Computed values

Within r2SCAN0, ordered Mg0.5Cd0.5Se0.5S0.5 (No. 25) (remark: doubtful: it includes the strain energy of another functional's geometry) is found to have a mixing energy relative to MgCdS2 and MgCdSe2 in the Pmmn structure of 18.58 meV atom⁻¹.